At the ωB97M-V/SMD//B3LYP-D4 level, the SiF3-SiH3 + HO2⁻ reaction in water (Si–Si bond oxidation, silicon cluster model) (3 extra explicit H2O, [etchant] = 1 M, multistep oxidation pathway) (remark: this method missed its lab check; the change with temperature is unreliable) shows a Gibbs energy barrier at 80 °C (largest rise from the reactants or any minimum reached first) of 68.2 kJ/mol and a log10 of the Eyring rate per bond in s⁻¹ (80 °C, 1 mol/L of etchant) of 2.8. At the ωB97M-V/SMD//B3LYP-D4 level, aqueous-phase oxidation by peroxyacetic acid of the Si-Si bond in silicon modeled as a SiH2(OH)-SiH(SiH3)2 cluster (3 extra explicit H2O, [etchant] = 1 M, multistep oxidation pathway) (remark: this method missed its lab check; the change with temperature is unreliable) shows a Gibbs energy barrier at 80 °C (largest rise from the reactants or any minimum reached first) of 90.6 kJ/mol and a log10 of the Eyring rate per bond in s⁻¹ (80 °C, 1 mol/L of etchant) of -0.5. At the ωB97M-V/SMD//B3LYP-D4 level, Si-Si bond cleavage in Si(SiH3)2(OH)-SiH3 (a cluster model of silicon) by F⁻ in aqueous solution (4 extra explicit H2O, [etchant] = 1 M, associative pathway) (remark: this method missed its lab check; the change with temperature is unreliable) shows a Gibbs energy barrier at 80 °C (largest rise from the reactants or any minimum reached first) of 73.9 kJ/mol and a log10 of the Eyring rate per bond in s⁻¹ (80 °C, 1 mol/L of etchant) of 1.9. According to ωB97M-V/SMD//B3LYP-D4, the aqueous cleavage of the Ge-Cl bond of Ge(OH)3-Cl by H2O2 (keeping its O-O bond) (3 extra explicit H2O, [etchant] = 1 M, associative pathway) (remark: this method missed its lab check; the change with temperature is unreliable) has a Gibbs energy barrier at 80 °C (largest rise from the reactants or any minimum reached first) of 63.8 kJ/mol and a log10 of the Eyring rate per bond in s⁻¹ (80 °C, 1 mol/L of etchant) of 3.4. At the ωB97M-V/SMD//B3LYP-D4 level, the aqueous cleavage of the Si-N bond of Si(NH2)2F-NHSiH3 (a cluster model of silicon nitride) by HF (2 further explicit waters, etchant at 1 mol/L, associative path) (remark: this method missed its lab check; the change with temperature is unreliable; probably overstates the barrier, as another protonated group would leave first; ωB97M-V's Si-N barriers are far below those from measured etch rates) shows a Gibbs energy barrier at 80 °C (largest rise from the reactants or any minimum reached first) of 61.6 kJ/mol and a log10 of the Eyring rate per bond in s⁻¹ (80 °C, 1 mol/L of etchant) of 3.8. At the ωB97M-V/SMD//B3LYP-D4 level, the cleavage of the Si-N bond in Si(NH2)3-N(SiH3)2 (Si3N4 cluster model) by aqueous HF in the presence of acetic acid (3 additional explicit water molecules, 1 M preassociated etchant, associative pathway) (remark: this method missed its lab check; the change with temperature is unreliable; probably overstates the barrier, as another protonated group would leave first; another path, with a much lower barrier, may be taken instead; ωB97M-V's Si-N barriers are far below those from measured etch rates) shows a Gibbs energy barrier at 80 °C (largest rise from the reactants or any minimum reached first, even off the path) of 83.4 kJ/mol and a log10 of the Eyring rate per bond in s⁻¹ (80 °C, 1 mol/L of preassociated etchant) of 0.5. According to ωB97M-V/SMD//B3LYP-D4, SiH-Si bond cleavage on model Si(100) (under the dimer of a Si9 cage, H caps, etchant: HF2⁻, solvent: water) (3 additional explicit water molecules, 1 M etchant, direct pathway without adduct formation) (remark: this method missed its lab check; the change with temperature is unreliable; a lower path may exist) has a Gibbs energy barrier at 80 °C (largest rise from the reactants or any minimum reached first) of 117.4 kJ/mol and a log10 of the Eyring rate per bond in s⁻¹ (80 °C, 1 mol/L of etchant) of -4.5. At the ωB97M-V/SMD//B3LYP-D4 level, the aqueous cleavage of the Si-N bond of Si(NH2)3-NH2 (a cluster model of silicon nitride) by NH2OH (by its O) (3 extra explicit H2O, [etchant] = 1 M, associative pathway) (remark: this method missed its lab check; the change with temperature is unreliable; ωB97M-V's Si-N barriers are far below those from measured etch rates) shows a Gibbs energy barrier at 80 °C (largest rise from the reactants or any minimum reached first) of 73.2 kJ/mol and a log10 of the Eyring rate per bond in s⁻¹ (80 °C, 1 mol/L of etchant) of 2.0. According to ωB97M-V/SMD//B3LYP-D4, the aqueous cleavage of the B-O bond of B(OH)2-OPO(OH)2 (a cluster model of borophosphosilicate glass) by water (neat H₂O, associative path, 3 added explicit H₂O) (remark: this method missed its lab check; the change with temperature is unreliable) has a Gibbs energy barrier at 80 °C (largest rise from the reactants or any minimum reached first) of 21.4 kJ/mol, a log10 of the Eyring rate per bond in s⁻¹ (80 °C, in pure water) of 9.7, a Gibbs energy barrier at 160 °C (largest rise from the reactants or any minimum reached first) of 33.5 kJ/mol and a log10 of the Eyring rate per bond in s⁻¹ (160 °C, in pure water) of 8.9. According to ωB97M-V/SMD//B3LYP-D4, HF2⁻-induced Si–N bond breaking in water at the SiF-NH vertex of a Si4(NH)6 cage that represents silicon nitride and carries H at its remaining vertices (3 extra explicit H2O, [etchant] = 1 M, associative pathway) (remark: this method missed its lab check; the change with temperature is unreliable; ωB97M-V's Si-N barriers are far below those from measured etch rates) has a Gibbs energy barrier at 80 °C (largest rise from the reactants or any minimum reached first) of 45.8 kJ/mol and a log10 of the Eyring rate per bond in s⁻¹ (80 °C, 1 mol/L of etchant) of 6.1. At the ωB97M-V/SMD//B3LYP-D4 level, the aqueous cleavage of the Ge-O bond of Ge(OH)2F-OGe(OH)3 (a cluster model of GeO2) by H3PO4 (3 further explicit waters, etchant at 1 mol/L, associative path) (remark: this method missed its lab check; the change with temperature is unreliable) shows a Gibbs energy barrier at 80 °C (largest rise from the reactants or any minimum reached first) of 48.5 kJ/mol, a log10 of the Eyring rate per bond in s⁻¹ (80 °C, 1 mol/L of etchant) of 5.7, a Gibbs energy barrier at 160 °C (largest rise from the reactants or any minimum reached first) of 68.9 kJ/mol and a log10 of the Eyring rate per bond in s⁻¹ (160 °C, 1 mol/L of etchant) of 4.6. At the ωB97M-V/SMD//B3LYP-D4 level, the Si(GeH3)2(OH)-GeH3 + HO2⁻ reaction in aqueous solution (Si–Ge bond oxidation, SiGe cluster model) (3 extra explicit H2O, [etchant] = 1 M, multistep oxidation pathway) (remark: this method missed its lab check; the change with temperature is unreliable; ωB97M-V's barriers for Ge and SiGe are far above those from measured etch rates) shows a Gibbs energy barrier at 80 °C (largest rise from the reactants or any minimum reached first) of 37.9 kJ/mol and a log10 of the Eyring rate per bond in s⁻¹ (80 °C, 1 mol/L of etchant) of 7.3.